Computed values

rVV10 predicts that rhombohedral BiAsSe₃ (R3m, rhombohedral) has a G_Hill of 23.13 GPa, a Young's modulus (Voigt–Reuss–Hill average) of 58.40 GPa, an elastic stiffness constant C11 of 87.09 GPa, an elastic stiffness constant C12 of 28.79 GPa and an elastic stiffness constant C13 of 26.15 GPa.

r²SCAN gives a neutral Mg-on-Si antisite defect in rhombohedral Mg₂Pt₃Si (R3̄m, rhombohedral) (24-atom cell) an average outward displacement of the defect's nearest neighbors of 0.088 Å and a maximum host-atom displacement of 0.120 Å.

r²SCAN predicts that a (110) film of La3RhAu (about 12 Å thick (on the ordered crystal's own axes)) has a DOS within ~0.2 eV of EF of 1.011 states/eV per atom.

HSE03 predicts that the (11-20) surface of RhCoCu2Al6 (P3m1) (8.1 Å film) (remark: doubtful: it includes the strain energy of another functional's geometry) has a surface energy of 1.57 J m⁻².

HSE06 gives orthorhombic RbSr₂BiO₅ (Immm, orthorhombic) a V/N of 17.1 Å³/atom.

HSE06 predicts that a (101̄0)-oriented trigonal Fr₂ThI₆ surface (P3̄m1, trigonal) (14.5 Å film) has a surface energy of 0.05 J m⁻².

HSE06 predicts that a neutral Li interstitial defect in cubic CdO₂ (24-atom cell) has a theoretical largest energy gap near the Fermi level of 2.209 eV, a theoretical gap between the highest occupied and lowest unoccupied levels of 2.209 eV, a total spin magnetic moment of the cell of 1 μB and a max. atomic spin moment ms of 0.461 μB.

HSE06 predicts that a sheet of SnAsTe3 (R3m) (2 layers) has a WF of 5.02 eV.

vdW-DF3-opt1 predicts that trigonal La₂Pt₂SbP (P3m1, trigonal) has a DOS within ~0.4 eV of EF of 0.418 states/eV per atom.

GGA-PBEsol gives a (0 0 1)-oriented HfGa2-type TiAl₂ surface (18.1 Å film) a DOS within ~0.2 eV of EF of 0.446 states/eV per atom.

HSE06+D3(BJ) predicts that a sheet of monoclinic HfTiSe₂Te₂ (Cm, monoclinic) (2 layers) has a theoretical Eg of 0.00 eV.

GGA-PBEsol gives a (112̄0)-oriented hexagonal Co₃PdNi₂ surface (P6̄m2, hexagonal) (7.6 Å film) a net magnetic moment μ of 1.18 μB per atom.